DFT results

formula & symmetry & system & functional & remark & result \\
\hline
β-Si3N4(0001) with 6.0 NH2 and 6.0 NH per nm² & - & band of the rock of NH2 bonded to Si (the 2nd highest in wavenumber of 3 such; one mode per cell) at the reacting site after the step N-H* + Hf(NEtMe)4 → N-Hf(NEtMe)3* + HNEtMe, 1.5 nm² cell & r²SCAN+rVV10 & not checked against measurements; the product may have lower forms; less sure, as it couples to atoms that were held & infrared intensity per cell for polarization perpendicular to the surface 0.8 km/mol \\
the gas-phase ion-pair formation e⁻ + HNEtMe → NHEt⁺ (rearranged) + CH3⁻ + e⁻ & - & parent molecule: ethylmethylamine & PBE0-D3(BJ)//ωB97X-D3(BJ) & not checked against measurements & 0 K thermochemical limit for the reaction 8.78 eV \\
AlN(10$\bar{1}$0) fully covered with Al–NH$_{2}$ and N–H groups (one adsorbate per top-layer Al or N) & - & band of the rock of NH2 bonded to Al (mixed with the Al-N stretch of NH2 bonded to Al; motion of the slab's own bonds; 7 modes per cell) at the reacting site before the step N-H* + HfCl4 → N-HfCl3* + HCl, 0.9 nm² cell & rev-vdW-DF2 & not checked against measurements & infrared intensity per cell for polarization perpendicular to the surface 69 km/mol \\
gaseous TiI3 & - & name: titanium triiodide & ωB97X-D3(BJ) & - & Ti(center)–I(ligand) distance 2.522 Å; ∠I–Ti–I 120 deg \\
one Co atom on free-standing graphene with a single C vacancy under 6% biaxial tensile strain & - & - & HSE06+rVV10 on r²SCAN+rVV10 geometries & not checked against measurements; leaving the opening costs more & permeation barrier across the sheet, referenced to the landing site 1.23 eV \\
single Ta atom on freestanding pristine monolayer 1H-MoTe$_{2}$ & - & where it lands & r²SCAN+rVV10 & this method missed its lab check & out-of-plane distance from the centre plane of the sheet 3.33 Å \\
N on O's site in amorphous In-Ga-Zn oxide (In:Ga:Zn = 5:1:3) & - & at an O site originally bonded to Zn at 2.06 Å, In at 2.09 Å, In at 2.12 Å, In at 2.46 Å & HISS & a learned potential made the glass; not checked against measurements, and a related check on crystals missed; a single hole may be bound too weakly; one site in one model & effective correlation energy U 0.55 eV \\
initially clean a-InGaZnO$_{4}$ after O → 2 Cl exchange at 7.7 O sites per nm² & - & reaction O(surface) + Cl2(g) → 2 Cl(surface) + 1/2 O2(g), 1.16 nm² cell & RPBE//r²SCAN+rVV10 & not checked against measurements; a rebuilt layer, which a real surface needn't reach; one patch of a glass that a learned potential made & mean energy change of the reaction on going from zero to this coverage -0.83 eV \\
otherwise H-covered Si(001)-2×1 with rebonded SB steps & - & reaction Si2H6(g) → Si2H5* + H* (dissociative adsorption) at the two atoms of the upper terrace's last dimer (bare Si and bare Si), 4.73 nm² cell & rev-vdW-DF2//r²SCAN+rVV10 & not checked against measurements; a bare dimer is flat rather than buckled in some state & precursor-state adsorption energy before reaction (negative = bound) -0.37 eV; reaction energy from separated reactants to product -2.21 eV \\
tetragonal hafnium silicate & I4$_{1}$/amd & substitutional B impurity at the Si site, charge +1, spin 1, about C2v symmetry, nucleus: Hf with 8 O at 2.11 to 2.28 Å, 3.99 Å from the atom with the most spin & r²SCAN on HSE06 geometries & a lower, rearranged state exists; the isotropic part lacks core polarization & ¹⁷⁷Hf isotropic hyperfine parameter a$_{iso}$ -5.02 MHz; axial hyperfine constant b of hafnium-177 with A∥ = a + 2b 0.67 MHz \\
8-cation-layer α-Al$_{2}$O$_{3}$(0001) slab (corundum, R$\bar{3}$c) in vacuum & - & indexed on a 4.8 × 4.8 × 13.0 Å cell, with 1 NH3 taken up on each face per 20 Å² cell & r²SCAN+rVV10 & not checked against measurements & relative change in interlayer spacing from the bulk value for cation layers 1 and 2 (layer 1 at the surface, mean of the two faces) -16.1 %; relative change in interlayer spacing from the bulk value for cation layers 2 and 3 (layer 1 at the surface, mean of the two faces) 3.3 %; relative change in interlayer spacing from the bulk value for cation layers 3 and 4 (layer 1 at the surface, mean of the two faces) 0.2 %; relative change in interlayer spacing from the bulk value for cation layers 4 and 5 (layer 1 at the surface, mean of the two faces) -0.3 % \\
gaseous VI & - & name: vanadium monoiodide & CCSD(T)//ωB97X-D3(BJ) & not checked against measurements; a ground state's spin is unsure & adiabatic electron affinity EA_ad 1.38 eV \\
loss of SiH$_{3}$ from Si(SiH$_{3}$)F$_{3}$ to give SiF$_{3}$ in the gas phase & - & - & PBE0-D3(BJ)//ωB97X-D3(BJ) & not checked against measurements & bond dissociation energy (BDE) at 0 K 3.42 eV \\
khatyrkite (copper dialuminide) & - & substitutional Ru impurity at the Cu site & RPBE & not checked against measurements & defect relaxation volume 2.9 Å^3; dE_f/dε for biaxial strain in the (001) plane, tension positive -30 meV/%; ∂E$_{form}$/∂ε for [100] uniaxial loading with free lateral relaxation, tensile strain positive -10 meV/% \\
orthorhombic (oIII, Pca2_1) HfO$_{2}$ with 1.56% of its oxygen sites left vacant without charge compensation & - & clamped to the polar phase's (111) plane at 0% biaxial strain, in its own lowest orientation, Hf32O63 cell & r²SCAN+rVV10 & not checked against measurements & minimum pseudocubic lattice parameter 5.016 Å; middle pseudocubic lattice parameter 5.035 Å; long-axis lattice parameter of the pseudocubic cell 5.229 Å \\
amorphous mixed oxide of indium, gallium and zinc in the atomic proportions 2:2:1 & - & O atom (neighbours In at 2.06 Å (which has 5 O), In at 2.07 Å (5 O), In at 2.09 Å (5 O); 2.73 Å from the defect) at interstitial H (charge -1; as H on metal; nearest metals Zn at 1.6 Å, In at 2.3 Å, In at 2.6 Å, Ga at 3.4 Å and In at 3.6 Å) & r²SCAN ΔSCF & not checked against measurements; a learned potential made the glass; usually not the lowest form at this charge; without the cell's charged background, about 0.2 eV higher per unit of positive charge & core-electron binding energy shift ΔCEBE of O 1s from the O mean in the defect-free film -0.25 eV \\
short-circuited metal-insulator-metal stack (metal: Au(111), insulator: wurtzite GaN(0001)) & - & 8 cation planes thick, fcc Au strained to fit the film, abrupt single-domain model & PBEsol on r²SCAN+rVV10 geometries & the same calculation in HSE06 missed its lab check; in GaN, electron barriers came out too high and hole barriers too low & electron barrier height for polarization directed away from the interface 1.46 eV; electron barrier Φ$_{e}$ at the interface with positive bound polarization charge 0.74 eV; hole barrier height for polarization directed away from the interface 0.48 eV; depth of the valence-band maximum below the electrode Fermi level (P toward the interface) 1.20 eV \\
the reaction AlH(CH3)I* → Al(CH3)I* + H* on Al-terminated Al3Ta(110) & - & - & harmonic transition-state theory on r²SCAN+rVV10//rev-vdW-DF2 & the same calculation in rev-vdW-DF2 missed its lab check on barriers & log10(k$_{1}$/s⁻¹), forward step, T = 200 °C 6.4; log10(k$_{1}$/s⁻¹), forward step, T = 300 °C 7.7; log10(k$_{1}$/s⁻¹), forward step, T = 400 °C 8.6; log10 of the reaction probability per incident gas molecule at 300 °C 0.0 \\
gas-phase dissociative ionization e⁻ + GaMe2(tBu) → GaMe(tBu) + CH3⁺ + 2 e⁻ & - & - & PBE0-D3(BJ)//ωB97X-D3(BJ) & not checked against measurements & 0 K thermochemical limit for the reaction 13.06 eV \\
amorphous mixed oxide of indium, gallium and zinc in the atomic proportions 4:1:1 & - & In atom (bonded to 5 O; to 4 O without the defect; 3.97 Å from the defect) at an O vacancy (charge +2; the missing O was bonded to 2 In and 2 Ga; nearest metals Ga at 2.2 Å, In at 2.3 Å, In at 2.5 Å, Ga at 2.8 Å and Zn at 3.3 Å) & HSE06 on r²SCAN geometries & such values missed their lab check, which had only other elements; a learned potential made the glass; includes a lasting rearrangement of the glass & ¹¹⁵In nuclear quadrupole coupling constant (C_Q) -394 MHz \\
borophosphosilicate glass with three B and two P to 14 Si (modelled as Si28B6P4O75) & - & reaction Si-O + HF → Si-F + H-O of one molecule with one Si-O bond, at one 1.61 Å bond picked as typical, with the attacked Si bonded to 4 O, and the leaving O to 2 Si at an angle of 137° to the bond & r²SCAN on r²SCAN+rVV10 geometries & the same calculation in r2SCAN+rVV10 missed its lab check on reaction energies; the glass is a bond-switching model & reaction energy ΔE referenced to the isolated molecule and the bare glass, negative if favorable -0.03 eV \\
amorphous In-Ga-O with In:Ga = 1:1 & - & O atom (bonded to 2 In and 2 Ga at 1.96 to 2.31 Å), defect-free, quenched sample 2 & r2SCAN & such values missed their lab check; a learned potential made the glass & ¹⁷O quadrupole coupling constant (C_Q) -0.69 MHz; electric-field-gradient (EFG) asymmetry η 0.26 \\
a-HfO$_{2}$ (6.7 OH/nm²) & - & reaction C6H11O* + H* → C6H12O at a full inhibitor layer of 3-hexyne (bound by hexyne + H* → C6H11*; 2.5 per nm²), 1.19 nm² cell & rev-vdW-DF2//r²SCAN+rVV10 & r2SCAN+rVV10 missed its lab check on layers' densities and losses; one patch of a glass that a learned potential made & E$_{a}$ 0.58 eV; reaction energy with products adsorbed 0.39 eV; ΔE$_{r}$ (gaseous product desorbed) 1.46 eV; desorption energy of the gaseous by-product 1.07 eV \\
an isolated pair of neutral Cl and Co atoms & - & lowest electronic state found, relative to the separate atoms & scalar-relativistic Hartree-Fock & not checked against measurements & E$_{int}$ at R = 1.1 Å 42.85 eV; E$_{int}$ at R = 1.2 Å 28.64 eV; E$_{int}$ at R = 1.3 Å 18.75 eV; E$_{int}$ at R = 1.4 Å 11.96 eV; E$_{int}$ at R = 1.5 Å 7.024 eV; E$_{int}$ at R = 1.6 Å 3.444 eV \\